Calculated properties

| compound | space group | case | theory | remark | electron work function [eV] | experiment |
|---|---|---|---|---|---|---|
| 2H-niobium(IV) sulfide | - | sheet, 2-layer | r2SCAN+D3(BJ) | - | 6.25 | - |
| Nb$_2$TiCN$_2$ | P$\bar{3}$m1, trigonal | (10$\bar{1}$0) surface, slab thickness = 8.1 Å | PBE | - | 3.97 | - |
| Ni2GeSi | P21/m | (001) surface, 17.0 Å film | PBEsol | - | 4.51 | - |
| PtSnNbSe$_2$S$_4$ | - | sheet | optB88-vdW | doubtful | 5.13 | - |
| Ti$_2$FeS$_4$ | C2/m, monoclinic | (001) surface, slab thickness = 10.0 Å | r2SCAN+rVV10 | doubtful | 5.10 | - |
| 1T-titanium(IV) selenide | - | sheet, 2-layer | PBE+rVV10L | - | 5.38 | - |
| TiPtSi2 | Pmc21 | (010) surface, 18.7 Å film | LDA | - | 5.01 | - |
| PdTiSi$_2$ | Pmc2$_1$, orthorhombic | (110) surface, slab thickness = 8.8 Å | revPBE | - | 4.40 | - |
| orthorhombic molybdenum hemicarbide | - | (001) surface, slab thickness = 10.4 Å | PBEsol | - | 3.72 | Mo2C (phase not stated): work function = 4.74 eV |
| NiAs-type SnAu | - | (11$\bar{2}$0) surface, slab thickness = 4.3 Å | LDA | - | 4.30 | - |
| L10 AuCu | P4/mmm | (110) surface, 8.2 Å film | r²SCAN | - | 4.90 | - |
| Ga$_3$Pt$_2$ | - | (0001) film, approximately 10 Å thick, with Al on the outermost Ga sites | RPBE | - | 4.03 | - |